SiH$_{2}$Cl$_{2}$(ads) → SiH$_{2}$Cl(ads) + Cl(ads) on Si-terminated CoSi$_{2}$(111), PF$_{3}$-precovered at 1.8 nm⁻², slab area 1.12 × 10⁻¹⁴ cm² per cell | r2SCAN+rVV10//rev-vdW-DF2 (remark: the same calculation in rev-vdW-DF2 missed its lab check on clean surfaces' barriers; it binds differently on the clean surface) | TS energy shift, covered minus clean surface, gas-referenced: -0.17 eV
interfacial P at coincident Cu(111)/Ti(0001), most stable solute site, one solute atom every 0.66 nm², 4:3 match of surface cells, rotated 30°, Ti strained -0.6% and -0.6% in-plane | r2SCAN (remark: an idealized interface, with no sites tried inside the Ti) | shortest P-Cu distance from the solute: 2.34 Å | shortest P-Ti distance from the solute: 2.64 Å | phosphorus solute atomic volume from Voronoi analysis: 12.0 Å³
hcp Ru (10$\bar{1}$3)[1$\bar{2}$10] symmetric tilt grain boundary containing Sn, substitutional at the most compressed Ru site, one solute per 0.67 nm² | r2SCAN (remark: this method missed its lab check) | solute segregation energy, referenced to a substitutional site in bulk Ru (negative values favour segregation): -0.20 eV
tetragonal (P42/nmc) ZrO$_{2}$ doped with Ca on 3.12% of the cation sites, with compensating vacancies on 1.56% and uncompensated vacancies on 3.12% of the O sites, zero external stress, random alloy modelled by one Zr$_{31}$CaO$_{61}$ SQS | r2SCAN (remark: not checked against measurements) | theoretical bandgap (counting any defect levels): 1.13 eV